β-Si3N4 (0001) facet functionalized with NH2 at 6.0/nm² and NH at 6.0/nm², N atom (in a molecule with no bond to the surface; bonded to 2 C and Ta; N-C 1.45 to 1.46 Å, N-Ta 1.98 Å) of intact adsorbed Ta(NMe2)5, coverage 0.67 × 10¹⁴ cm⁻² | r2SCAN on r2SCAN+rVV10 geometries | net Bader charge of the nitrogen atom in the ground state -1.28 e | atoms-in-molecules (AIM) charge on N with the core vacancy present and its charge counted -1.19 e | screening electrons gained by the adsorbate with the core hole (Bader count, which overstates charge transfer) 0.06
α-GaN, complex formed by Be on the Ga site and Si on the Ga site (Be_Ga–Si_Ga), charge 0, atom: N with 1 Si at 1.75 Å, 2 Ga at 1.98 Å and 1 Be at 2.02 Å, 1.8 Å from the defect | r2SCAN | net Bader charge on N in the ground state -1.96 e | change in N Bader charge relative to the perfect crystal -0.35 e
wurtzite AlN (space group P6_3mc), complex formed by B on the Al site and S on the N site (B_Al–S_N), defect charge of -1 | r2SCAN | QTAIM charge of a single N atom 4.2 Å away from the defect centre -2.41 e | QTAIM charge of a single Al atom 4.7 Å away from the defect centre 2.40 e | QTAIM charge of a single N atom 5.0 Å away from the defect centre -2.39 e | QTAIM charge of a single Al atom 5.8 Å away from the defect centre 2.40 e
Ru(0001), with a full layer of H in fcc hollows, N atom (bonded to 2 H and C, and to Ru of the surface) of intact adsorbed MeNH2, coverage 0.99 per nm² | r2SCAN on r2SCAN+rVV10 geometries | net Bader charge of the nitrogen atom in the ground state -1.15 e | atoms-in-molecules (AIM) charge on N with the core vacancy present and its charge counted -1.25 e | screening electrons gained by the adsorbate with the core hole (Bader count, which overstates charge transfer) 0.37
Si(100)(2×1) with 0.5 ML OH and 0.5 ML H paired on each dimer, with OH confined to one side of the row, N atom (in C12H31MoN4; bonded to C and Mo; one of 2 alike) of reacted Mo(NtBu)2(NMe2)2 (turned into C12H31MoN4 (with H from the slab, on O)), coverage 0.42 × 10¹⁴ cm⁻² | r2SCAN on r2SCAN+rVV10 geometries (remark: the surface is metastable, as it has a lower form; other products may be lower) | net Bader charge of the nitrogen atom in the ground state -1.12 e | range (max − min) of N 1s shifts over like atoms in the initial-state approximation 0.18 eV
clean NiSi(010) surface (indexed in Pnma with b as the shortest axis), N atom (bonded to 2 C and Hf) of intact adsorbed Hf(NEtMe)4, coverage 0.44 × 10¹⁴ cm⁻² | r2SCAN on r2SCAN+rVV10 geometries (remark: the thin slab distorts; the surface is metastable, as it has a lower form) | net Bader charge of the nitrogen atom in the ground state -1.26 e
Ta2O5 (amorphous, 4.7 surface OH per nm²), N atom (in C6H17HfN2O; bonded to 2 C and Hf; one of 2 alike) of the adsorbed product of the step O-Hf(NEtMe)3* + H2O → O-Hf(NEtMe)2(OH)* + HNEtMe (earlier: Hf(NEtMe)4 binds at O-H and loses NEtMe as HNEtMe), coverage 0.79 × 10¹⁴ cm⁻² | r2SCAN on r2SCAN+rVV10 geometries (remark: one small patch, and a learned potential made the glass; the surface is metastable, as it has a lower form; the product may have lower forms) | net Bader charge of the nitrogen atom in the ground state -1.31 e | atoms-in-molecules (AIM) charge on N with the core vacancy present and its charge counted -1.20 e | screening electrons gained by the adsorbate with the core hole (Bader count, which overstates charge transfer) 0.13 | range (max − min) of N 1s shifts over like atoms in the initial-state approximation 0.09 eV
bare Cu(111) surface, N atom (bonded to 2 C and Si, and to Cu of the surface; one of 2 alike) of intact adsorbed SiMe(NMe2)3, coverage 1.14 × 10¹⁴ cm⁻² | r2SCAN on r2SCAN+rVV10 geometries | net Bader charge of the nitrogen atom in the ground state -1.46 e